At the DFT (PBEsol) level, the Ruddlesden-Popper form of Ca<sub>5</sub>Sn<sub>4</sub>O<sub>13</sub> (stress-free, space group Cmc21, the ideal Ruddlesden-Popper cell's axes a ≤ b) (remark: not checked against measurements) shows a mean Sn polar displacement along the a axis of 0.013 Å, a mean Sn polar displacement ⟨u<sub>b</sub>⟩ of 0.013 Å, a c component of the average Sn polar displacement of 0.000 Å and a formal-charge ionic polarization of 6.8 μC/cm².